{"compound": "Li diffusion along the Σ5 (210)[001] symmetric tilt grain boundary in fcc Rh", "method": "GGA-PBEsol", "remark": "the same calculation in r2SCAN missed its lab check", "energy of substitutional Li relative to the lowest-energy Li configuration there [eV]": 0.12, "excess energy of the Li_Rh–V_Rh defect complex over the most favorable Li state there [eV]": 0.97, "energy of interstitial or interstitialcy Li above the most favourable Li configuration there [eV]": 0.00}
{"compound": "fourth intermediate in the aqueous cleavage of the Si-Si bond of SiH2(NH2)-SiH3 (a cluster model of silicon-rich nitride) by F⁻", "system": "3 further explicit waters, etchant at 1 mol/L, associative path; at this point: with the bond broken and a new group on the center", "method": "B3LYP-D4/C-PCM", "distance between the central Si and the leaving Si [angstrom]": 4.460}
{"compound": "Y/Nb co-substituted Pca2₁ HfO2 (Y on 6.25% of cation sites, Nb on 6.25% of cation sites)", "system": "(001) film at -2% biaxial strain, one quasi-random Hf28Y2Nb2O64 cell, uniform polarization reversal with oxygen crossing the cation planes, through Pbcm", "method": "LDA", "remark": "not checked against measurements", "switching barrier E_b [meV per formula unit]": 136.6, "ΔE(reversed − initial), same dopant site occupancy [meV per formula unit]": 0.6, "half of the polarisation reversal 2P_s along the c-axis [μC/cm2]": 67.0}
{"compound": "reaction NiCp(NO)* + H* → Ni(NO)* + CpH* on Al-terminated Ni2Al3(10-11)", "method": "harmonic transition-state theory on r2SCAN+rVV10//rev-vdW-DF2", "remark": "the same calculation in rev-vdW-DF2 missed its lab check on barriers; probably too high; only an estimate, as no saddle converged", "log10 of the forward rate constant in s⁻¹ at 200 °C, per site at unit coverages": -11.4, "log10 of the forward rate constant in s⁻¹ at 300 °C, per site at unit coverages": -7.0, "log10 of the forward rate constant in s⁻¹ at 400 °C, per site at unit coverages": -3.8}
{"compound": "amorphous In-Zn oxide (In:Zn = 5:1)", "system": "In atom (bonded to 6 O; 3.99 Å from the defect) at an O vacancy (charge +2; the missing O was bonded to 3 In and 1 Zn; nearest metals Zn at 2.1 Å, In at 2.4 Å, In at 2.5 Å, In at 2.6 Å and In at 3.1 Å)", "method": "HSE06 on r2SCAN geometries", "remark": "such values missed their lab check, which had only other elements; a learned potential made the glass", "QCC C_Q for In-115 [MHz]": 244}
{"compound": "AlOs", "space_group": "Pm-3m, cubic", "system": "suspended (111)-oriented film, 1.12 nm in thickness,, 13 atomic layers, both faces Al-terminated", "method": "r²SCAN", "remark": "not checked against measurements", "energy ΔE above the bulk crystal at T = 0 K with Al metal as the reservoir for atoms in excess of stoichiometry [eV per atom]": 0.331, "nominal-area surface energy γ (0 K, excess atoms at the chemical potential of bulk Al metal) [J m-2]": 2.21}
{"compound": "bare Al(111) substrate", "system": "ordered monolayer of the phosphonic acid C11H26NO3P (R-PO(OH)2 → RPO3H* + ½ H2, R = 11-aminoundecyl), 3.63 molecules per nm², 1 per cell", "method": "rev-vdW-DF2", "remark": "this kind of calculation missed its lab check", "monolayer height, measured from the uncoated surface's highest atom to the molecules' highest atom with H omitted [angstrom]": 12.5}
{"compound": "ordered Hf0.5Zr0.5O2", "space_group": "Pc, monoclinic", "system": "(Si_Hf–Al_Zr) defect complex, polar orthorhombic phase, Hf and Zr in alternate (001) planes, charge 0, spin 1/2, about C1 symmetry, nucleus: Hf with 7 O at 2.00 to 2.74 Å, 2.74 Å from the atom with the most spin", "method": "DD-PBE0 on HSE06 geometries", "remark": "a lower, rearranged state exists; the isotropic part lacks core polarization", "¹⁷⁷Hf Fermi contact hyperfine interaction [MHz]": -4.88, "¹⁷⁷Hf anisotropic hyperfine parameter b (A∥ = a + 2b) [MHz]": 0.17}
{"compound": "reaction Hf(MeCp)2* → Hf(cyclo[C(CH2)CHCHCHCH])(MeCp)* + H* on Si-terminated HfSi(210) (axes b < c < a)", "method": "harmonic transition-state theory on r2SCAN+rVV10//rev-vdW-DF2", "remark": "the same calculation in rev-vdW-DF2 missed its lab check on barriers; the barrier may be too low, as DFT didn't follow the whole path", "log10(k_1/s⁻¹), forward step, T = 200 °C": 2.8, "log10(k_1/s⁻¹), forward step, T = 300 °C": 4.5, "log10(k_1/s⁻¹), forward step, T = 400 °C": 5.8}
{"compound": "I/InP(110) with 5.4 I atoms nm⁻² adsorbed on the originally clean surface", "system": "removal of one surface atom as InI3(g), 1.47 nm² cell", "method": "r2SCAN+rVV10", "remark": "not checked against measurements; a rebuilt layer, which a real surface needn't reach; an upper bound", "energy cost of removal at the easiest site found, with any ligands abstracted from the surface [eV]": 3.46}
{"compound": "TaH3Cp2 adsorbed on N-terminated ε-TaN(10-11)", "method": "rev-vdW-DF2", "remark": "an adsorbate's ring lies on the surface, and has nearly left its metal", "minimum adsorbate–surface Ta–N distance [angstrom]": 2.04, "d_min(Ta_ads-Ta_surf) [angstrom]": 3.08, "minimum adsorbate–surface C–Ta distance [angstrom]": 2.32, "minimum adsorbate–surface H–Ta distance [angstrom]": 1.91, "d_max(C-C) within the adsorbate [angstrom]": 1.55, "max. Ta-C bond length (adsorbate) [angstrom]": 2.45}
{"compound": "hydroxylated monoclinic HfO2(-111), with 2.3 terminal OH and 2.3 bridging OH per nm²", "system": "band of the bend of OH bonded to two Hf (the higher in wavenumber of 2 such; 3 modes per cell) at the reacting site before the step O-H* + TaCl5 → O-TaCl4* + HCl, 1.3 nm² cell", "method": "r2SCAN+rVV10", "remark": "such values missed their lab check in r2SCAN+rVV10", "intensity-weighted band centre (harmonic) [cm⁻¹]": 1082, "harmonic wavenumber with deuterium substituted for hydrogen [cm⁻¹]": 784}